{"compound": "amorphous 68.4HfO2·31.6Ta2O5", "method": "r²SCAN+rVV10", "remark": "a learned potential made the glass; this method failed its lab check; its conductivities tend to be low", "Allen–Feldman thermal conductivity κAF at T = 600 K [W m⁻¹ K⁻¹]": 0.955}
{"compound": "a-Si36As28Se36", "method": "r²SCAN+rVV10", "remark": "a learned potential made the glass; this method failed its lab check; its conductivities tend to be low", "Allen–Feldman thermal conductivity κAF at T = 600 K [W m⁻¹ K⁻¹]": 0.191}
{"compound": "a-Ge20As20Te27Se33", "method": "r²SCAN+rVV10", "remark": "a learned potential made the glass; this method failed its lab check; its conductivities tend to be low", "Allen–Feldman thermal conductivity κAF at T = 600 K [W m⁻¹ K⁻¹]": 0.138}
{"compound": "amorphous Hf54Sc25La21 oxide", "method": "r²SCAN+rVV10", "remark": "a learned potential made the glass; this method failed its lab check; its conductivities tend to be low", "Allen–Feldman thermal conductivity κAF at T = 600 K [W m⁻¹ K⁻¹]": 0.948}
{"compound": "amorphous 54SnO2·46ZnO", "method": "r²SCAN+rVV10", "remark": "a learned potential made the glass; this method failed its lab check; its conductivities tend to be low", "Allen–Feldman thermal conductivity κAF at T = 600 K [W m⁻¹ K⁻¹]": 0.940}
{"compound": "amorphous 40.8La2O3·59.2BaO", "method": "r²SCAN+rVV10", "remark": "a learned potential made the glass; this method failed its lab check; its conductivities tend to be low", "Allen–Feldman thermal conductivity κAF at T = 100 K [W m⁻¹ K⁻¹]": 0.401, "Allen–Feldman thermal conductivity κAF at T = 150 K [W m⁻¹ K⁻¹]": 0.497, "Allen–Feldman thermal conductivity κAF at T = 200 K [W m⁻¹ K⁻¹]": 0.553, "Allen–Feldman thermal conductivity κAF at T = 250 K [W m⁻¹ K⁻¹]": 0.586, "Allen–Feldman thermal conductivity κAF at T = 400 K [W m⁻¹ K⁻¹]": 0.631, "Allen–Feldman thermal conductivity κAF at T = 500 K [W m⁻¹ K⁻¹]": 0.643}
{"compound": "amorphous 62.7Al2O3·30.5SiO2·6.8Y2O3", "method": "r²SCAN+rVV10", "remark": "a learned potential made the glass; this method failed its lab check; its conductivities tend to be low", "Allen–Feldman thermal conductivity κAF at T = 600 K [W m⁻¹ K⁻¹]": 1.50}
{"compound": "amorphous 69SiO2·31CaO", "method": "r²SCAN+rVV10", "remark": "a learned potential made the glass; this method failed its lab check; its conductivities tend to be low", "Allen–Feldman thermal conductivity κAF at T = 100 K [W m⁻¹ K⁻¹]": 0.432, "Allen–Feldman thermal conductivity κAF at T = 150 K [W m⁻¹ K⁻¹]": 0.585, "Allen–Feldman thermal conductivity κAF at T = 200 K [W m⁻¹ K⁻¹]": 0.688, "Allen–Feldman thermal conductivity κAF at T = 250 K [W m⁻¹ K⁻¹]": 0.761, "Allen–Feldman thermal conductivity κAF at T = 400 K [W m⁻¹ K⁻¹]": 0.887, "Allen–Feldman thermal conductivity κAF at T = 500 K [W m⁻¹ K⁻¹]": 0.932}
{"compound": "amorphous 28.6Ga2O3·49.6SnO2·21.8In2O3", "method": "r²SCAN+rVV10", "remark": "a learned potential made the glass; this method failed its lab check; its conductivities tend to be low", "Allen–Feldman thermal conductivity κAF at T = 100 K [W m⁻¹ K⁻¹]": 0.432, "Allen–Feldman thermal conductivity κAF at T = 150 K [W m⁻¹ K⁻¹]": 0.576, "Allen–Feldman thermal conductivity κAF at T = 200 K [W m⁻¹ K⁻¹]": 0.676, "Allen–Feldman thermal conductivity κAF at T = 250 K [W m⁻¹ K⁻¹]": 0.746, "Allen–Feldman thermal conductivity κAF at T = 400 K [W m⁻¹ K⁻¹]": 0.857, "Allen–Feldman thermal conductivity κAF at T = 500 K [W m⁻¹ K⁻¹]": 0.891}
{"compound": "amorphous 67.5HfO2·32.5La2O3", "method": "r²SCAN+rVV10", "remark": "a learned potential made the glass; this method failed its lab check; its conductivities tend to be low", "Allen–Feldman thermal conductivity κAF at T = 100 K [W m⁻¹ K⁻¹]": 0.415, "Allen–Feldman thermal conductivity κAF at T = 150 K [W m⁻¹ K⁻¹]": 0.554, "Allen–Feldman thermal conductivity κAF at T = 200 K [W m⁻¹ K⁻¹]": 0.651, "Allen–Feldman thermal conductivity κAF at T = 250 K [W m⁻¹ K⁻¹]": 0.717, "Allen–Feldman thermal conductivity κAF at T = 400 K [W m⁻¹ K⁻¹]": 0.818, "Allen–Feldman thermal conductivity κAF at T = 500 K [W m⁻¹ K⁻¹]": 0.847}
{"compound": "amorphous 61.9Nb2O5·17.1La2O3·11.4Bi2O3·9.5SiO2", "method": "r²SCAN+rVV10", "remark": "a learned potential made the glass; this method failed its lab check; its conductivities tend to be low", "Allen–Feldman thermal conductivity κAF at T = 600 K [W m⁻¹ K⁻¹]": 0.797}
{"compound": "amorphous B61P22Ca17 oxide", "method": "r²SCAN+rVV10", "remark": "a learned potential made the glass; this method failed its lab check; its conductivities tend to be low", "Allen–Feldman thermal conductivity κAF at T = 100 K [W m⁻¹ K⁻¹]": 0.356, "Allen–Feldman thermal conductivity κAF at T = 150 K [W m⁻¹ K⁻¹]": 0.468, "Allen–Feldman thermal conductivity κAF at T = 200 K [W m⁻¹ K⁻¹]": 0.552, "Allen–Feldman thermal conductivity κAF at T = 250 K [W m⁻¹ K⁻¹]": 0.617, "Allen–Feldman thermal conductivity κAF at T = 400 K [W m⁻¹ K⁻¹]": 0.752, "Allen–Feldman thermal conductivity κAF at T = 500 K [W m⁻¹ K⁻¹]": 0.809}